Calculations on polar orthorhombic (Pca21) ZrO₂ with La on 6.25% of the cation sites and Nb on 6.25% of the cation sites ((001) film at +2% biaxial strain, one quasi-random Zr28La2Nb2O64 cell, single domain, axis 1 the long one and 3 along the polarization as counted from fluorite) with DFT (LDA) (remark: not checked against measurements) yield an elastic stiffness C44 of 78 GPa, an elastic stiffness C55 of 68 GPa and an elastic stiffness C66 of 98 GPa. Calculations on a Zn atom (bonded to 4 O; 3.64 Å from the defect) at an O vacancy (charge 0; the missing O was bonded to 2 Ga and 1 Zn; nearest metals Zn at 1.4 Å, Ga at 1.6 Å, Ga at 2.6 Å, Ga at 3.2 Å and Zn at 3.5 Å) in InGaZnO₄ (amorphous, quench rate = 3 K/ps) with DFT-r2SCAN (remark: such values missed their lab check; a learned potential made the glass) yield a zinc-67 quadrupolar coupling C_Q of -18.5 MHz and an asymmetry ηQ of the quadrupole coupling tensor of 0.35. Calculations on the gas-phase protolysis MoOF4 + HN(CH3)2 → MoO(N(CH3)2)F3 + HF with transition-state theory with Eckart tunneling on PBE0-D3(BJ)//ωB97X-D3(BJ) (remark: the same calculation in ωB97M-V missed its lab check on rates) yield a log10 k at 100 °C (high-pressure limit, k in cm³ molecule⁻¹ s⁻¹) of -17.7, a log10 k at 200 °C (high-pressure limit, k in cm³ molecule⁻¹ s⁻¹) of -16.9, a log10 k at 300 °C (high-pressure limit, k in cm³ molecule⁻¹ s⁻¹) of -16.4 and a log10 k at 400 °C (high-pressure limit, k in cm³ molecule⁻¹ s⁻¹) of -16.1. With transition-state theory on r2SCAN+rVV10, we obtain for the reaction Ru(tmm)(CO)3 → C7H5O3Ru* + H* (by C-H scission; Ru(tmm)(CO)3 = tricarbonyl(trimethylenemethane)ruthenium) at a full inhibitor layer of pentanenitrile (bound by BuCN → C5H8N* + ½ H2; 2.5 per nm²), less one molecule per cell, on bare Ru(0001) (1.57 nm² cell, gas at 10 Pa) (remark: not checked against measurements; with estimated vibrations) an Arrhenius activation energy for reaction from the adsorbed state (250 °C) of 0.47 eV, a log10 of the prefactor of the reaction from the adsorbed state in s⁻¹ at 250 °C of 13.1, a log10 of the first-order rate constant for reaction of the adsorbed species, in s⁻¹, at 250 °C of 8.5, a base-10 logarithm of the reverse rate coefficient in s⁻¹ at 250 °C of 8.6 and a log10 of the fraction of impinging molecules that react at 250 °C of 0.0. Calculations on ruthenium replacing gallium (RuGa) in cubic GaP with DD-RSH-CAM yield a 300 K emission peak width (FWHM) for capture of a VBM hole by the -1 charge state of 0.30 eV. With DFT-PBEsol, we obtain for the band of the bend of CH bonded to two C and Hf (mixed with the C-C stretch of CH bonded to two C and Hf; the 3rd highest in wavenumber of 5 such; 2 modes per cell) at the reacting site before the step O-H* + O-Hf(C5H5)(NMe2)2* → (O)2Hf(C5H5)(NMe2)* + HNMe2 (earlier: HfCp(NMe2)3 binds at O-H and loses NMe2 as HNMe2) on a-SiO₂ surface at a coverage of 4.1 OH/nm² (1.5 nm² cell) (remark: such values missed their lab check in r2SCAN+rVV10; one small patch, and a learned potential made the glass) a harmonic band position averaged over modes with intensities as weights of 1005 cm-1. Calculations on the gas-phase dissociative electron attachment e⁻ + ZnH(OSiMe3) → ZnH + OSiMe3⁻ with PBE0-D3(BJ)//ωB97X-D3(BJ) (remark: not checked against measurements) yield a reaction threshold energy from thermochemistry at 0 K of 1.65 eV. With PBEsol on r2SCAN geometries, we obtain for substitutional aluminum on an titanium site in a-Ti₃₈B₂₅N₃₇ (mean over sites) (remark: not checked against measurements; a learned potential made the glass; sites were chosen for an easy hop of the host's atom) a binding energy with an adjacent titanium vacancy, positive when binding is favorable of 0.17 eV, a hopping barrier to a neighbouring vacant Ti site of 0.83 eV and an activation energy of the vacancy hop relative to that of Ti itself (difference in barriers minus vacancy binding) of -0.82 eV. Calculations on the TS of the protolysis BBr₃(g) + CH₃OH(g) → BBr₂OCH₃(g) + HBr(g) (singlet path) with ωB97X-D3(BJ) yield a r_H–Br (forming bond) of 1.72 angstrom and a forming-bond H-Br Mayer BO of 0.52. Calculations on a 6-atom Bi cluster on Mo(110) (lowest heaped or upright form) with r2SCAN+rVV10 yield a minimum Bi–Bi distance within the cluster of 2.84 angstrom, a min. distance to a surface molybdenum atom of 2.76 angstrom, an overall charge state of the cluster from Bader charge analysis of -0.84 e, a Σm_Hirshfeld over the cluster atoms (spin only) of 0.0 μB and an adhesion energy from a single-point free-cluster reference at the supported geometry (positive if bound) of 12.59 eV. With HSE06-D3//r2SCAN+rVV10, we obtain for AlCl3 adsorbed on bare anatase TiO2(001) (coverage 0.78 per nm², intact) (remark: not checked against measurements; partly dissociated, with a bond stretched by over 18%; the real surface's reconstruction is left out; a bond of the surface opens) an adsorption energy referenced to half a gas-phase Al₂Cl₆ molecule of -4.11 eV. With DFT-r2SCAN, we obtain for iron diffusing interstitially in NiSi (#62) (axes b < a < c) (remark: not checked against measurements) a diffusion barrier along [010] of 2.35 eV, a migration barrier within the (100) plane of 2.59 eV, a migration energy for three-dimensional diffusion of 2.76 eV, a dissolution energy of Fe at the rate-limiting saddle point (reference: bulk iron) of 3.64 eV, an E_int − E_min, with E_int for the true interstitial and E_min for the lowest-energy form, on a host site of 0.82 eV and an activation energy for migration as a true interstitial, with no stop on a host atom's site of 1.94 eV.